- tetragonal barium magnesium silicide BaMg$_4$Si$_3$ (#123): DFT (r2SCAN) shear modulus 48 GPa, Young's modulus 112 GPa
- tetragonal EuNi$_2$B$_2$C (#139): DFT (PBE) shear modulus 69 GPa, Young's modulus 182 GPa
- hexagonal tungsten chromium boride WCrB (#189): DFT (PBE) shear modulus 194 GPa, Young's modulus 484 GPa
- rhombohedral rubidium manganese chloride RbMnCl$_4$ (#148): r2SCAN+U+rVV10 shear modulus 12 GPa, Young's modulus 30 GPa
- tetragonal ThNpCN (#129): DFT (r2SCAN) shear modulus 70.5 GPa, Young's modulus 185 GPa
- norsethite BaMg(CO$_3$)$_2$ (#167): DFT (r2SCAN) shear modulus 29 GPa, Young's modulus 76 GPa
- cubic rubidium aluminum oxide RbAlO$_2$ (#227): DFT (r2SCAN) shear modulus 47 GPa, Young's modulus 122 GPa
- cubic CrMnRuIn intermetallic (#216): DFT (r2SCAN) shear modulus 61 GPa, Young's modulus 159 GPa
- LaAg (Pnma): DFT (r2SCAN) shear modulus 15 GPa, Young's modulus 41 GPa
- rhombohedral silver lead selenide Ag$_2$Pb$_3$Se$_4$ (#166): r2SCAN+rVV10 shear modulus 23 GPa, Young's modulus 61 GPa
- GdNb2B2H4 (Cmmm): DFT (r2SCAN) shear modulus 101 GPa, Young's modulus 254 GPa
- GdTiGe (I4/mmm): DFT (r2SCAN) shear modulus 57 GPa, Young's modulus 141 GPa
- tetragonal tungsten cobalt boride W$_2$CoB$_2$ (#127): DFT (r2SCAN) shear modulus 171.3 GPa, Young's modulus 442 GPa
- cubic NaSbF$_6$ (#225): DFT (PBE) shear modulus 8 GPa, Young's modulus 22 GPa
- hexagonal strontium beryllium oxide SrBe$_3$O$_4$ (#190): DFT (r2SCAN) shear modulus 85 GPa, Young's modulus 214 GPa
- monoclinic silver mercury gold sulfide AgHgAuS$_2$ (#4), spin-restricted: DFT (r2SCAN) shear modulus 13 GPa, Young's modulus 37 GPa
- hexagonal magnesium cobalt nickel boride MgCoNi$_2$B$_2$ (#180): DFT (r2SCAN) shear modulus 105 GPa, Young's modulus 270 GPa
- orthorhombic potassium sodium lanthanum oxide KNaLa$_2$O$_4$ (#51): r2SCAN+rVV10 shear modulus 24 GPa, Young's modulus 64.8 GPa
- ellisite (Tl$_3$AsS$_3$) (#160): DFT (r2SCAN) shear modulus 7 GPa, Young's modulus 19 GPa
- monoclinic TlGeTe$_2$ (#15): r2SCAN+rVV10 shear modulus 13 GPa, Young's modulus 34 GPa
- Ac2AgIn (Fm-3m): DFT (r2SCAN) shear modulus 18 GPa, Young's modulus 48 GPa
- tetragonal lithium indium selenide LiIn$_5$Se$_8$ (#111): DFT (r2SCAN) shear modulus 15 GPa, Young's modulus 38 GPa
- GdCo2Ni2B4 (Pmmn): DFT (r2SCAN) shear modulus 91.6 GPa, Young's modulus 242 GPa
- orthorhombic HfZrNi intermetallic (#62): DFT (r2SCAN) shear modulus 34 GPa, Young's modulus 95 GPa
- BaHf(BO3)2 (R-3c): DFT (r2SCAN) shear modulus 38 GPa, Young's modulus 101 GPa
- hexagonal calcium copper germanide CaCuGe (#194), spin-restricted: DFT (r2SCAN) shear modulus 28 GPa, Young's modulus 72 GPa
- rhombohedral TlSbSe$_2$ (#166): DFT (r2SCAN) shear modulus 23 GPa, Young's modulus 58 GPa
- EuPtGaSn (Cmc21): DFT (r2SCAN) shear modulus 34 GPa, Young's modulus 87 GPa
- tetragonal Ta$_2$OsIr intermetallic (#139): DFT (r2SCAN) shear modulus 81 GPa, Young's modulus 222 GPa
- rhombohedral hafnium cobalt boride Hf$_3$Co$_7$B$_2$ (#166): DFT (PBE) shear modulus 110.8 GPa, Young's modulus 284 GPa
- tetragonal Li$_3$Cu$_2$Ag$_4$Ga$_3$ intermetallic (#139): DFT (r2SCAN) shear modulus 32 GPa, Young's modulus 85 GPa
- Li4FeN2 (Immm): DFT (r2SCAN) shear modulus 29 GPa, Young's modulus 73 GPa